DFT results

Within rev-vdW-DF2//r2SCAN+rVV10, the reaction Ga-O-H* + HfCl4 → Ga-O-HfCl3* + HCl (next cycle's ligand exchange; following O-H* + GaMe3 → O-GaMe2* + CH4 and then O-GaMe2* + H2O → O-GaMe(OH)* + CH4 and then O-GaMe(OH)* + H2O → O-Ga(OH)2* + CH4; the grafted Ga is bonded to one O and one OH of the surface) on hydroxylated α-cristobalite SiO2(101) with 4.9 single silanols per nm² (1.63 nm² simulation cell) (remark: not checked against measurements) is found to have an adsorption energy of the reactant before it reacts (negative values mean binding) of -1.49 eV, a reaction energy from separated reactants to separated products of -0.29 eV, an energy of the separated products relative to the separated reactants, at the best site found of -0.34 eV, a reaction energy to the adsorbed product state, referenced to the separated reactants, before desorption of -0.54 eV and an energy of desorption of the gaseous product of 0.25 eV.